First-principles data

compound & space group & case & functional & remark & result & lab value \\
\hline
Cs5RbCl6 (10-10) surface & P-3m1, no. 164 & thickness t = 12.6 Å & HSE06@PBE & - & calculated Eg 4.47 eV & - \\
Al3GaN4 & Cm & - & LDA & - & electron band mass 0.30 m_0 & - \\
rhombohedral sodium niobate (11-20) surface & R3c, no. 161 & thickness t = 8.1 Å & LDA & - & valence band maximum below the vacuum level 7.52 eV & - \\
rocksalt silver bromide (001) surface & Fm-3m, no. 225 & thickness t = 14.6 Å & HSE06@PBE & - & E_vac − E_CBM 4.32 eV & AgBr (Fm-3m): electron affinity 3.5 eV (approximate value) \\
W2MoGeSi5 & Cm, no. 8 & - & PBEsol & - & average volume per atom 13.6 A^3/atom & - \\
CoCuO4 & Cmmm, no. 65 & Au substitutional on Cu, substituted fraction x = 1/4 & PBEsol & doubtful & substitutional energy 0.79 eV & - \\
CSi2 & Cm, no. 8 & - & PET-OMAD-S (machine-learned potential) & - & Voigt–Reuss–Hill shear modulus 86.92 GPa; Young's modulus (Voigt–Reuss–Hill average) 216.8 GPa; Poisson's ratio from the Hill-averaged bulk and shear moduli 0.247; polycrystalline longitudinal sound velocity 9.542 km/s; polycrystalline transverse sound velocity 5.530 km/s; θD^el 771.6 K & - \\
Sn2GeSi2 & Imm2 & - & r2SCAN+SOC & doubtful: it includes the strain energy of another functional's geometry & formation energy 0.14 eV per atom & - \\
ScV2N2Br & P-6m2, no. 187 & - & PBE & without LO-TO splitting & highest-frequency Γ mode without LO–TO splitting 508 cm^-1 & - \\
In2SeS & P-3m1, no. 164 & nanosheet, 3-layer & HSE06@PBE & - & calculated Eg 1.56 eV & - \\
GaAlN2 (110) surface & P4/mmm, no. 123 & thickness t = 14.5 Å & PBEsol & - & valence band maximum below the vacuum level 4.40 eV & - \\
In4AlGaAs3Sb3 & Cm & - & PBE & - & calculated Eg 0.00 eV & - \\
diamond-cubic Ge & Fd-3m & (001) surface, 11.5 Å film, hydrogen-capped & HSE06 & - & valence band maximum below the vacuum level 5.03 eV & - \\
TiTaNbAl9 & Fmm2 & - & PBE & - & D(E) averaged from about 0.4 eV below to about 0.4 eV above EF 0.272 states/eV per atom & - \\
LiBeAs & - & (100) film, about 9 Å thick (on the ordered crystal's own axes), with Zn for the outermost Li & PBE & - & D(E) averaged from about 0.2 eV below to about 0.2 eV above EF 0.156 states/eV per atom & - \\
molybdenum ditelluride (MoTe2) & - & nanosheet & PBE & - & D(E) averaged from about 0.4 eV below to about 0.4 eV above EF 0.289 states/eV per atom & - \\
PtS2 & P-3m1 & sheet, 1 layer & PBE+D3(BJ) & - & cleaving energy 0.57 J m⁻² & - \\
TaAsP & C2/m, no. 12 & - & r2SCAN & - & shortest interatomic contact 2.381 Å & - \\
Ba2IrO4 (001) surface & I4/mmm, no. 139 & thickness t = 13.1 Å & LDA & - & E_surf 0.57 J m⁻² & - \\
tantalum disilicide (TaSi2) & - & (001) slab, film thickness ~8 Å & MS2 & - & vacuum work function 4.15 eV & - \\
CaGaGeH (11-20) surface & P3m1, no. 156 & thickness t = 8.3 Å & PBE0@PBE & - & calculated minimum direct energy gap 1.851 eV & - \\
Sn3Si5GeC9 & P31m, no. 157 & - & PBEsol & - & bulk modulus B0 181 GPa & - \\
yttrium tantalate (YTaO4) & P21/c, no. 14 & (010)-oriented surface, thickness t = 9.9 Å & RPBE & - & E_vac − E_CBM 3.52 eV & - \\
L10 PdPt & P4/mmm & - & PBEsol & - & bulk modulus B0 249 GPa & - \\
HfZrCN (110) surface & P4/mmm, no. 123 & thickness t = 4.6 Å & PBE & - & vacuum work function 2.31 eV & - \\
Au6InSn & P4/mmm, no. 123 & - & LDA & - & D(E) averaged from about 0.4 eV below to about 0.4 eV above EF 0.329 states/eV per atom & - \\
BiSbSeTe2 & Pm, no. 6 & nanosheet, 2-layer & HSE06 & doubtful & E_vac − E_CBM 4.28 eV & - \\
δ-GaSe & P63mc & sheet, 3 layers & PBEsol+D3(BJ) & - & E_vac − E_CBM 3.94 eV & GaSe (phase not stated): electron affinity 3.35 eV \\
WMoGe2Si2 & Amm2, no. 38 & Hf substitutional on W, 16.7% Hf-doped & r2SCAN & - & D(E) averaged from about 0.4 eV below to about 0.4 eV above EF 0.217 states/eV per atom & - \\
Hf2N2Se (10-11) surface & P-3m1, no. 164 & thickness t = 8.4 Å & PET-OMat-S (machine-learned potential) & - & E_surf 1.69 J m⁻² & - \\
NbWSe4 & P-6m2 & neutral Nb-on-W antisite, 24-atom cell, from the pure elements & rVV10 & - & formation energy -1.03 eV & - \\
Li4TeSeO8 & Amm2, no. 38 & - & PBE & doubtful: it includes the strain energy of another functional's geometry & formation energy -1.39 eV per atom & - \\